Calculated properties

We ran HSE06+D3(BJ) on a sheet of VNi2Te3 (space group P21/m) (1 layer) and found that its calculated E$_g$ is 0.0 eV. We ran PBEsol on a (100) film of W$_5$Mo$_4$ (≈9-Å-thick layer) and found that its a-axis lattice constant is 3.143 Å, its lattice parameter b is 9.429 Å, its nearest-neighbor distance averaged over all atoms is 2.635 Å and its z$_{max}$ − z$_{min}$ of the atomic positions is 7.553 Å.